DFT results

gas-phase reaction SiF4 + CH3C(O)OH → SiF3OC(CH3)(O) + HF; transition-state theory with Eckart tunneling on ωB97M-V//ωB97X-D3(BJ) (remark: this method missed its lab check on rates; part of the path wasn't followed, so the barrier may be higher); log10 of the ratio of reaction rate to collision rate at 100 °C in the high-pressure limit -10.0; log10 of the ratio of reaction rate to collision rate at 200 °C in the high-pressure limit -9.0; log10 of the ratio of reaction rate to collision rate at 300 °C in the high-pressure limit -8.3; log10 of the ratio of reaction rate to collision rate at 400 °C in the high-pressure limit -7.7
insertion reaction SiH2Cl2 + GeH2 → GeH3SiHCl2 in the gas phase; transition-state theory with Eckart tunneling on ωB97M-V//ωB97X-D3(BJ) (remark: this method missed its lab check on rates; a lower saddle may exist; overstated, as the saddle lies below the reactants; may be far slower at low pressure); log10 of the ratio of reaction rate to collision rate at 100 °C in the high-pressure limit -3.3; log10 of the ratio of reaction rate to collision rate at 200 °C in the high-pressure limit -3.5; log10 of the ratio of reaction rate to collision rate at 300 °C in the high-pressure limit -3.6; log10 of the ratio of reaction rate to collision rate at 400 °C in the high-pressure limit -3.7
gas-phase reaction Ta(OH)3Cl2 + H2O → Ta(OH)4Cl + HCl; transition-state theory with Eckart tunneling on ωB97M-V//ωB97X-D3(BJ) (remark: this method missed its lab check on rates); log10 of the ratio of reaction rate to collision rate at 100 °C in the high-pressure limit -5.2; log10 of the ratio of reaction rate to collision rate at 200 °C in the high-pressure limit -5.0; log10 of the ratio of reaction rate to collision rate at 300 °C in the high-pressure limit -4.9; log10 of the ratio of reaction rate to collision rate at 400 °C in the high-pressure limit -4.7
the gas-phase protolysis Ti(OH)Cl3 + H2O → Ti(OH)2Cl2 + HCl; transition-state theory with Eckart tunneling on ωB97M-V//ωB97X-D3(BJ) (remark: this method missed its lab check on rates); log10 of the ratio of reaction rate to collision rate at 100 °C in the high-pressure limit -10.0; log10 of the ratio of reaction rate to collision rate at 200 °C in the high-pressure limit -9.0; log10 of the ratio of reaction rate to collision rate at 300 °C in the high-pressure limit -8.2; log10 of the ratio of reaction rate to collision rate at 400 °C in the high-pressure limit -7.7
the gas-phase ligand exchange Ta(CH3)3Cl2 + SiH3N(CH3)2 → Ta(N(CH3)2)(CH3)3Cl + SiH3Cl; transition-state theory with Eckart tunneling on ωB97M-V//ωB97X-D3(BJ) (remark: not checked against measurements); log10 of the ratio of reaction rate to collision rate at 100 °C in the high-pressure limit -17.4; log10 of the ratio of reaction rate to collision rate at 200 °C in the high-pressure limit -15.2; log10 of the ratio of reaction rate to collision rate at 300 °C in the high-pressure limit -13.7; log10 of the ratio of reaction rate to collision rate at 400 °C in the high-pressure limit -12.7
ligand-exchange channel of the gas-phase WBr5 + SiH3N(CH3)2 reaction leading to W(N(CH3)2)Br4 + SiH3Br; transition-state theory with Eckart tunneling on ωB97M-V//ωB97X-D3(BJ) (ωB97X-V for some structures) (remark: not checked against measurements; overstated, as the saddle lies below the reactants; strong spin-orbit coupling is left out); log10 of the ratio of reaction rate to collision rate at 100 °C in the high-pressure limit -8.3; log10 of the ratio of reaction rate to collision rate at 200 °C in the high-pressure limit -8.2; log10 of the ratio of reaction rate to collision rate at 300 °C in the high-pressure limit -8.0; log10 of the ratio of reaction rate to collision rate at 400 °C in the high-pressure limit -7.9
gas-phase reaction HfCp2Cl2 + SiH(OSiH3)3 → HfHCpCl2 + Si(OSiH3)3(cyclo[CHCHCHCHCH]), second reactant: a molecular model of a hydride; surface modeled: silica; transition-state theory with Eckart tunneling on ωB97M-V//ωB97X-D3(BJ) (remark: not checked against measurements); log10 of the ratio of reaction rate to collision rate at 100 °C in the high-pressure limit -30.4; log10 of the ratio of reaction rate to collision rate at 200 °C in the high-pressure limit -25.6; log10 of the ratio of reaction rate to collision rate at 300 °C in the high-pressure limit -22.3; log10 of the ratio of reaction rate to collision rate at 400 °C in the high-pressure limit -20.1
the gas-phase ligand exchange Sb(N(CH3)2)3 + BH3 → SbH(N(CH3)2)2 + BH2N(CH3)2; transition-state theory with Eckart tunneling on ωB97M-V//ωB97X-D3(BJ) (remark: not checked against measurements; in ωB97M-V at 300 °C it's limited by collisions, so only an upper bound; overstated, as the saddle lies below the reactants); log10 of the ratio of reaction rate to collision rate at 100 °C in the high-pressure limit 0.0; log10 of the ratio of reaction rate to collision rate at 200 °C in the high-pressure limit 0.0; log10 of the ratio of reaction rate to collision rate at 300 °C in the high-pressure limit 0.0; log10 of the ratio of reaction rate to collision rate at 400 °C in the high-pressure limit 0.0
gas-phase reaction WBr5 + HI → WBr4I + HBr; transition-state theory with Eckart tunneling on ωB97M-V//ωB97X-D3(BJ) (remark: this method missed its lab check on rates; strong spin-orbit coupling is left out); log10 of the ratio of reaction rate to collision rate at 100 °C in the high-pressure limit -7.9; log10 of the ratio of reaction rate to collision rate at 200 °C in the high-pressure limit -7.2; log10 of the ratio of reaction rate to collision rate at 300 °C in the high-pressure limit -6.7; log10 of the ratio of reaction rate to collision rate at 400 °C in the high-pressure limit -6.3
the gas-phase ligand exchange Ti(CH3)2Cl2 + Al(CH3)3 → Ti(CH3)3Cl + Al(CH3)2Cl; transition-state theory with Eckart tunneling on ωB97M-V//ωB97X-D3(BJ) (remark: not checked against measurements; a lower saddle may exist; overstated, as the saddle lies below the reactants); log10 of the ratio of reaction rate to collision rate at 100 °C in the high-pressure limit -2.6; log10 of the ratio of reaction rate to collision rate at 200 °C in the high-pressure limit -3.2; log10 of the ratio of reaction rate to collision rate at 300 °C in the high-pressure limit -3.7; log10 of the ratio of reaction rate to collision rate at 400 °C in the high-pressure limit -3.9
gas-phase abstraction Al(CH3CH(CH3)O)(CH3)2 + CF3 -> Al(CH3C(CH3)O)(CH3)2 + CHF3; transition-state theory with Eckart tunneling on ωB97M-V//ωB97X-D3(BJ); log10 of the ratio of reaction rate to collision rate at 100 °C in the high-pressure limit -6.6; log10 of the ratio of reaction rate to collision rate at 200 °C in the high-pressure limit -6.4; log10 of the ratio of reaction rate to collision rate at 300 °C in the high-pressure limit -6.3; log10 of the ratio of reaction rate to collision rate at 400 °C in the high-pressure limit -6.2
the gas-phase protolysis Cu(dmap)2 + (CH3)2NNH2 → Cu(CH3N(CH3)NH)(dmap) + Hdmap, Hdmap: 1-dimethylamino-2-propanol, dmap: 1-dimethylamino-2-propoxide; transition-state theory with Eckart tunneling on ωB97M-V//ωB97X-D3(BJ) (remark: this method missed its lab check on rates); log10 of the ratio of reaction rate to collision rate at 100 °C in the high-pressure limit -10.5; log10 of the ratio of reaction rate to collision rate at 200 °C in the high-pressure limit -9.2; log10 of the ratio of reaction rate to collision rate at 300 °C in the high-pressure limit -8.8; log10 of the ratio of reaction rate to collision rate at 400 °C in the high-pressure limit -8.5
the gas-phase protolysis WH2Cp2 + HN(CH3)2 → WH(N(CH3)2)Cp2 + H2; transition-state theory with Eckart tunneling on ωB97M-V//ωB97X-D3(BJ) (remark: this method missed its lab check on rates); log10 of the ratio of reaction rate to collision rate at 100 °C in the high-pressure limit -43.2; log10 of the ratio of reaction rate to collision rate at 200 °C in the high-pressure limit -35.2; log10 of the ratio of reaction rate to collision rate at 300 °C in the high-pressure limit -30.0; log10 of the ratio of reaction rate to collision rate at 400 °C in the high-pressure limit -26.3
gas-phase reaction SiHCl3 + HBr → SiHBrCl2 + HCl; transition-state theory with Eckart tunneling on ωB97M-V//ωB97X-D3(BJ) (remark: this method missed its lab check on rates); log10 of the ratio of reaction rate to collision rate at 100 °C in the high-pressure limit -25.6; log10 of the ratio of reaction rate to collision rate at 200 °C in the high-pressure limit -20.9; log10 of the ratio of reaction rate to collision rate at 300 °C in the high-pressure limit -17.9; log10 of the ratio of reaction rate to collision rate at 400 °C in the high-pressure limit -15.7
gas-phase reaction Hf(OH)2I2 + H2O → Hf(OH)3I + HI; transition-state theory with Eckart tunneling on ωB97M-V//ωB97X-D3(BJ) (remark: this method missed its lab check on rates); log10 of the ratio of reaction rate to collision rate at 100 °C in the high-pressure limit -7.2; log10 of the ratio of reaction rate to collision rate at 200 °C in the high-pressure limit -6.5; log10 of the ratio of reaction rate to collision rate at 300 °C in the high-pressure limit -6.1; log10 of the ratio of reaction rate to collision rate at 400 °C in the high-pressure limit -5.7
gas-phase reaction VOCl3 + N2H4 → VO(NH2NH)Cl2 + HCl; transition-state theory with Eckart tunneling on ωB97M-V//ωB97X-D3(BJ) (remark: this method missed its lab check on rates; overstated, as the saddle lies below the reactants); log10 of the ratio of reaction rate to collision rate at 100 °C in the high-pressure limit -4.2; log10 of the ratio of reaction rate to collision rate at 200 °C in the high-pressure limit -4.6; log10 of the ratio of reaction rate to collision rate at 300 °C in the high-pressure limit -4.8; log10 of the ratio of reaction rate to collision rate at 400 °C in the high-pressure limit -5.0